Computed values

[PBE] MoB4 in Immm, (110) surface, 7.6 Å film: electronic density of states near the Fermi level (within about 0.2 eV) = 0.261 states/eV per atom
[PBEsol] Fe2Co5 in C2/m, (100) surface, 4.1 Å film: electronic density of states near the Fermi level (within about 0.2 eV) = 0.928 states/eV per atom, spin polarization near E_F = -66.34 %, largest on-site spin moment = 2.773 μB